DFT results

Formula; Symmetry; Functional; Result
orthorhombic YTi2; Cmcm; r2SCAN; "reflectivity for light of wavelength 450 nm 56 %; reflectivity for light of wavelength 550 nm 54 %; reflectivity for light of wavelength 633 nm 57 %; reflectivity for light of wavelength 650 nm 57 %"
orthorhombic Ba2Ag8S7; Pmn2_1; r2SCAN shifted to the HSE06 gap; "n∞ 2.63; ε_inf 6.91; n at 589 nm 3.00; static electronic birefringence 0.095; Δn(589 nm) 0.220; photon energy at which the direct absorption coefficient reaches 1 μm⁻¹ 2.15 eV"
orthorhombic MgPdGa; Pnma; r2SCAN; "reflection dip wavelength λ_dip 420 nm; R at the reflectance dip 41 %"
orthorhombic CoGaGe; Pnma; r2SCAN; "reflectivity for light of wavelength 450 nm 43 %; reflectivity for light of wavelength 550 nm 44 %; reflectivity for light of wavelength 633 nm 47 %; reflectivity for light of wavelength 650 nm 47 %"
monoclinic Cs2ThTe3; C2/m; r2SCAN with spin–orbit coupling; "valence-band spin splitting 0.00 meV; k-linear spin-splitting coefficient of the valence band 0.00 eV Å; conduction-band spin splitting 0.00 meV; SOC-induced spin-splitting parameter α (conduction band) 0.00 eV Å"
tetragonal Y4Rh3Zn; P4/mmm; r2SCAN; "colour parameter L* 70; a* coordinate in CIELAB color space 5; yellowness (b*) 1; chroma in the CIE L*a*b* colour space 5"
La8Ir5Pd; I-4; r2SCAN; bulk modulus B0 68 GPa
triclinic NiClF3; P1; r2SCAN+U+rVV10 shifted to the HSE06 gap; "principal refractive index at 589 nm (axis inclined 31° to c) 0.57; index of refraction at 589 nm along a principal axis tilted 36° from b 1.41; index of refraction at 589 nm along a principal axis tilted 59° from b 1.63"
tetragonal MoZnSn4; I4/mcm; r2SCAN; "Js 0.033 T; spin polarization at the Fermi level 1 %"
tetragonal Ba2CaAu3Bi4; P-4m2; r2SCAN+rVV10; "colour parameter L* 72; a* coordinate in CIELAB color space 0.00; yellowness (b*) -3; chroma in the CIE L*a*b* colour space 3"
tetragonal CuCm2O4; I4/mmm; HSE06; theoretical direct band gap 2.16 eV
monoclinic SrCr3O(PO4)3; P2_1/m; r2SCAN+U; "energy above the convex hull 15 meV per atom; volumetric mass density 3.77 g/cm³"